With DFT (PBEsol), we obtain for Zn₂OsY₃ [No. 123] a volume of 20.9 Å³ per atom. With DFT (r2SCAN), we obtain for InGa₄As₅ [No. 119] a volume of 23.8 Å³ per atom.